First-principles data

PW91 predicts that Hg2BaSi2S7 (Pc) (remark: doubtful: it includes the strain energy of another functional's geometry) has an enthalpy of formation of -0.81 eV per atom.